Computed values

* InGaAl4Sb6 [Pm], V_In (q = 0) defect, 48-atom supercell, referenced to the pure elements: PBEsol (remark: doubtful) defect formation energy 2.0 eV
* In5Ga2Sb7 [I-4m2], Si substituting for Sb (site 3 of 4), 1 in 14: SevenNet-l3i5 (machine-learned potential) substitution energy 0.7 eV
* Zr6IrBiSb [P-6]: PET-OMat-S (machine-learned potential) heat of formation -0.6 eV per atom
* AgCuAl2Se4 [I-42m], (100) slab, d_slab = 11.2 Å: PBEsol IP 5.5 eV
* La2Y3ScTe6 [P-1], neutral Sc-on-Y antisite (site 2 of 2), 36-atom cell: HSE12s N(E) within ~0.4 eV of E_F 0.569 states/eV per atom
* CaY2Ru [P4/mmm], (110) slab, d_slab = 12.0 Å: r2SCAN+rVV10 work function 3.2 eV
* Y2Ni2Te [P-6m2], (11-20) slab, d_slab = 6.0 Å: r2SCAN surface energy per unit area 1.2 J m⁻²
* TaV2Si6 [C222], (001) surface, 6.4 Å film: LDA N(E) within ~0.2 eV of E_F 0.950 states/eV per atom
* Sr2CuFeO3S [P4/nmm], (100) surface, 3.8 Å film: r2SCAN N(E) within ~0.2 eV of E_F 0.240 states/eV per atom, DOS spin polarization near E_F -74.56 %, largest local spin magnetic moment μ_spin 3.687 Bohr magnetons
* RuSe2 [C2/m], sheet, 1 layer: r2SCAN+D3(BJ) mean distance to the closest neighbouring atom 2.434 Å, thickness t measured between outermost atomic centres 3.493 Å, unit-cell parameter a 7.083 Å, unit-cell parameter b 11.43 Å
* WO2F2 [Cc], 2D form, number of layers: 1: HSE06 calculated minimum direct band gap 4.614 eV
* 6H-BaFeO3, V_Ba (q = 0) defect (site 2 of 2), cell size N_atoms = 30: LDA+U N(E) within ~0.4 eV of E_F 0.175 states/eV per atom, DOS spin polarization near E_F 32.24 %, total magnetic moment per cell 22.15 Bohr magnetons, largest local spin magnetic moment μ_spin 4.139 Bohr magnetons
* MgCdZnTe3, slab model of the (010) surface, about 9 Å thick, orientation given in the ordered crystal's axes, with selenium in place of the outermost tellurium: HSE06 calculated VBM–CBM gap 2.5 eV
* Cs2BrClF2 [I4mm], V_Cl (q = 0) defect, 30-atom supercell, referenced to the pure elements: AM05 (remark: doubtful: it includes the strain energy of another functional's geometry) defect formation energy 1.3 eV
* MnGa2S2Se2 [P1]: r2SCAN+rVV10 calculated max. energy gap near E_F 1.801 eV, calculated gap between the highest occupied and lowest unoccupied levels 1.801 eV
* HoVO4 [I41/a], (001) surface, 11.1 Å film: HSE12s IP 8.6 eV